We ran MACE-MPA-0 (machine-learned potential) on Sr₂NiAu (space group P6₃/mmc, #194) (remark: without LO-TO splitting) and found that its ω_max(Γ) is 164 cm-1.

When C4H7BrINTe2 (space group Cc) (at 6 GPa) is calculated with HSE06, the calculated minimum vertical band gap is 2.317 eV and the directionally averaged hole effective mass (harmonic mean) is 1.712 m_0.